NaTlPtO4 (Imma, orthorhombic) by r²SCAN → oxygen 2p occupation number per atom 4.9, barycentre of the filled part of the O 2p band referenced to the valence band edge Ev -3.33 eV